Computed values

anatase TiO2(001) hydroxylated to 4.7 terminal OH groups/nm², Ta atom (in C10H31N5Ta; bonded to 5 N, and to O of the surface) of reacted Ta(NMe2)5 (turned into C10H31N5Ta (with H from the slab, on O)), coverage 0.78 per nm² by r²SCAN+rVV10 (remark: the real surface's full reconstruction is left out; other products may be lower) => shortest Ta–N bond 2.00 Å, largest bonded Ta–N distance 2.48 Å, interatomic distance of the Ta-O bond (adsorbate to substrate) 2.20 Å, z coordinate relative to the highest non-hydrogen atom of the slab without adsorbate 2.5 Å